Computed values

| compound | space group | theory | result |
|---|---|---|---|
| CTAS (CTAS) | - | r²SCAN | first-order pressure coefficient of the electronic gap 17.5 meV/GPa; theoretical band gap volume deformation potential -1.96 eV; hydrostatic bulk modulus 112 GPa |
| La2O2(SeO4) | C2/c | r2SCAN shifted to the HSE06 gap | long-wavelength limit of the optical refractive index n<sub>∞</sub> 1.93; electronic part of the relative permittivity (ε<sub>el</sub>) 3.71; refractive index at 589 nm 1.96; birefringence Δn at long wavelengths 0.024; optical birefringence at 589 nm 0.025; V-number 44 |
| orthorhombic Co<sub>5</sub>Cu | Amm2, No. 38 | r²SCAN | main component V<sub>zz</sub> of the EFG tensor at Cu -0.33 ×10²¹ V/m²; EFG asymmetry parameter η at the Cu site 0.55; magnitude of the Cu quadrupole coupling constant 1.73 MHz; Cu NQR frequency ν<sub>NQR</sub> (highest line) 0.909 MHz |
| Sr2PtIrN2 | Pmmm | r²SCAN | wavelength at the reflectance minimum 500 nm; reflectance at the dip 32 % |